| Crystal | Space group | Case | Theory | Remark | W_sep(with Ge) − W_sep(pure) per Ge atom for rigid cleavage [eV] | Maximum traction under rigid separation (estimated at the r2SCAN peak-traction opening) [GPa] | Relative change in peak traction compared with the pure crystal, estimated at the r2SCAN peak opening [%] |
|---|---|---|---|---|---|---|---|
| Si | Fd-3m | cleavage through a sheet of Ge on Si sites in the (111) plane, 3.9 Ge per nm² or 1 per 2 primitive cells of the plane, neutral cell, cut between atomic planes 2.36 Å apart | r2SCAN+rVV10 on r2SCAN geometries | not checked against measurements | -0.15 | 22.1 | -2.9 |
| cubic Ir | Fm-3m | (111) cleavage with Ge replacing Ir atoms at the fracture plane, 3.91 Ge atoms/nm² (1 per 4 primitive surface cells), charge-neutral supercell, cleaved between atomic layers 2.22 Å apart | RPBE on rescaled r2SCAN geometries | not checked against measurements | -0.92 | 31.7 | -15.1 |